Computed values

The etch step (*O)2SiF(OH) + HF(g) + H2O(g) → (*O)2SiF2 + H2O(g) + H2O(g) (HF replacing OH, with H2O as the proton's relay) on hydroxylated α-quartz SiO$_2$(0001) (9.7 geminal silanols/nm²) (A$_{cell}$ = 1.44 nm²) was studied in r2SCAN+rVV10, where its position of the slab's highest filled level prior to reaction, with the vacuum level set to zero equals -8.19 eV, its slab conduction band minimum (CBM) including surface states, relative to vacuum, before reaction equals -1.93 eV, its E$_{HOMO}$ − E$_{vac}$ of the slab (after the step, any gaseous product desorbed) equals -8.16 eV and its position of the slab's lowest empty electronic level after the step and loss of any gaseous product (vacuum level set to zero) equals -1.94 eV.